DFT results

formula, symmetry, case, functional, result
barium tantalum tin oxide (Ba3TaSn2O9), P2/m, "neutral missing O atom (v_O) (site 1 of 4), supercell size: 30 atoms", DFT (PBEsol), average DOS within approximately ±0.4 eV of the Fermi level 0.001 states/eV per atom
Zr-Ir compound Zr5Ir3, P6_3/mcm, -, DFT (PBEsol), average DOS within approximately ±0.4 eV of the Fermi level 0.841 states/eV per atom
Ti-Al compound TiAl7, Fm-3m, "neutral missing Ti atom (v_Ti), supercell size: 32 atoms", r2SCAN meta-GGA, average DOS within approximately ±0.4 eV of the Fermi level 0.475 states/eV per atom
Ti-V-Fe-Co compound TiVFeCo, F-43m, "neutral missing Fe atom (Va_Fe), supercell size: 32 atoms", DFT (PBEsol), average DOS within approximately ±0.4 eV of the Fermi level 1.116 states/eV per atom; spin polarization near the Fermi level 31.29 %; net spin magnetization integrated over the cell 11.59 μB; largest local magnetic moment (spin contribution) 1.121 μB
rubidium palladium silver fluoride (Rb2PdAgF6), I4/mmm, "neutral Rb self-interstitial (Rb_i), supercell size: 30 atoms", r2SCAN meta-GGA, average DOS within approximately ±0.4 eV of the Fermi level 0.205 states/eV per atom
Ca-Pd compound Ca5Pd2, P-1, "Ti at the Ca position (Ti_Ca) (4-fold site), site fraction 1/20", MS-PBEl, average DOS within approximately ±0.4 eV of the Fermi level 0.713 states/eV per atom
Cu-In compound Cu3In, I4/mmm, "Pd at the Cu position (Pd_Cu) (site 2 of 2), site fraction 1/24", HSEsol, average DOS within approximately ±0.4 eV of the Fermi level 0.221 states/eV per atom
HfTa3C4, I4/mmm, "V substituting for Ta (site 1 of 2), 1 in 12", BEEF-vdW, average DOS within approximately ±0.4 eV of the Fermi level 0.309 states/eV per atom
tungsten titanium molybdenum silicide (W2TiMoSi4), Pmm2, "As at the Si position (As_Si) (next to 4 Mo, 6 Si and 2 W), site fraction 1/16", HSEsol, average DOS within approximately ±0.4 eV of the Fermi level 0.345 states/eV per atom
Pt-Ni-Cu compound Pt2NiCu9, P-3m1, "Fe at the Pt position (Fe_Pt), site fraction 1/6", r2SCAN meta-GGA, average DOS within approximately ±0.4 eV of the Fermi level 0.529 states/eV per atom; spin polarization near the Fermi level -21.04 %; net spin magnetization integrated over the cell 3.964 μB; largest local magnetic moment (spin contribution) 3.215 μB
PdAsS, P2_13, "Br at the S position (Br_S), site fraction 1/8", mBEEF, average DOS within approximately ±0.4 eV of the Fermi level 0.376 states/eV per atom
strontium lanthanum rhodium nitride (SrLaRh2N2), P-4m2, "C at the N position (C_N), site fraction 1/8", mBEEF, average DOS within approximately ±0.4 eV of the Fermi level 0.336 states/eV per atom
hafnium tin platinum selenide (HfSnPt2Se8), C2/m, "neutral Hf-on-Pt antisite (Hf_Pt), supercell size: 24 atoms", optB88-vdW, average DOS within approximately ±0.4 eV of the Fermi level 0.255 states/eV per atom
scandium chromium oxide (ScCrO4), I4_1/amd, "W at the Cr position (W_Cr), site fraction 1/6", DFT (PBEsol), average DOS within approximately ±0.4 eV of the Fermi level 0.339 states/eV per atom; spin polarization near the Fermi level 92.70 %; net spin magnetization integrated over the cell 5.998 μB; largest local magnetic moment (spin contribution) 1.037 μB
Mn6CN2, P-31m, "P at the N position (P_N), site fraction 1/6", r2SCAN meta-GGA, average DOS within approximately ±0.4 eV of the Fermi level 0.525 states/eV per atom; spin polarization near the Fermi level -15.14 %; net spin magnetization integrated over the cell 47.32 μB; largest local magnetic moment (spin contribution) 2.784 μB
Ga4AlPSb4, R3m, "Zn substituting for Ga (site 3 of 4), 1 in 12", N12, average DOS within approximately ±0.4 eV of the Fermi level 0.144 states/eV per atom
BaOsFeO6, P312, "neutral Ar interstitial, 27-atom cell", r2SCAN+rVV10, average DOS within approximately ±0.4 eV of the Fermi level 0.328 states/eV per atom; spin polarization near the Fermi level -35.36 %; net spin magnetization integrated over the cell 9.955 μB; largest local magnetic moment (spin contribution) 3.944 μB
NdPd3S4, Pm-3n, -, vdW-DF2, average DOS within approximately ±0.4 eV of the Fermi level 0.532 states/eV per atom; spin polarization near the Fermi level 49.43 %; largest local magnetic moment (spin contribution) 2.947 μB
potassium copper sulfide (KCu4S3), P4/mmm, "Y at the K position (Y_K), site fraction 1/4", BLYP, average DOS within approximately ±0.4 eV of the Fermi level 0.333 states/eV per atom
Nb4Co6SiGe, P-6m2, -, SG4, average DOS within approximately ±0.4 eV of the Fermi level 1.160 states/eV per atom
TiNbCSn, P-3m1, -, GAM, average DOS within approximately ±0.4 eV of the Fermi level 0.509 states/eV per atom
scandium copper silicide (Sc2CuSi3), Fmmm, "Ti at the Sc position (Ti_Sc) (next to 2 Cu and 10 Si), site fraction 1/12", HSE06 hybrid DFT, average DOS within approximately ±0.4 eV of the Fermi level 0.257 states/eV per atom
YPtP, P-6m2, "Hf substituting for Y, 1 in 12", r2SCAN meta-GGA, average DOS within approximately ±0.4 eV of the Fermi level 0.344 states/eV per atom
Pd-Ag-Sn compound Pd2AgSn2, P-3m1, "Sb at the Sn position (Sb_Sn), site fraction 1/12", r2SCAN meta-GGA, average DOS within approximately ±0.4 eV of the Fermi level 0.284 states/eV per atom